crystal; system; theory; remark; result
benzotriazole adsorbed on bare α-Al2O3(0001); coverage 0.73 per nm², intact; ωB97M-V//r2SCAN+rVV10; -; binding energy to the surface (negative if bound) -1.96 eV
(101) face of alpha-cristobalite SiO2 carrying 4.9 hydroxyls per square nanometre as single silanols; "surface O atom (bonded to Si, and to Hf of the adsorbate; 0.3 Å below the adsorbate-free surface's top heavy atom) beside the adsorbed product of the step O-Hf(NEtMe)3* + H2O → O-Hf(NEtMe)2(OH)* + HNEtMe (earlier: Hf(NEtMe)4 binds at O-H and loses NEtMe as HNEtMe), surface coverage 0.61 nm⁻²"; r2SCAN on r2SCAN+rVV10 geometries; the product may have lower forms; "Q_Bader of O (ground state) -1.49 e; Bader atomic charge q(O) in the core-hole final state, hole charge counted -0.84 e"